DFT results

K3Dy2TmO6 in C2/m was studied in r2SCAN shifted to the HSE06 gap, where its refractive index at 589 nm normal to the ab plane equals 1.78, its refractive index n_a at 589 nm equals 1.86 and its n_b(589 nm) equals 1.86. Ir2MnRu in P4/mmm, #123 was studied in DFT (r2SCAN), where its magnetization M equals 0.0 μ_B/atom. Ag2Au9Ga4 in P-3m1 was studied in DFT (r2SCAN), where its mean Bader atomic volume of silver equals 17.6 Å3, its mean Bader atomic volume of gold equals 20.3 Å3 and its mean Bader atomic volume of gallium equals 13.2 Å3. Within r2SCAN+U, AsCrO6Ti in P-31c, #163 is found to have an electric field gradient (EFG) V_zz at oxygen nuclei of 10.1 ×10²¹ V/m², an O quadrupolar asymmetry parameter η_Q of 0.78, an abs(C_Q) for O of 6.26 MHz and a highest ν_NQR(O) of 1.72 MHz.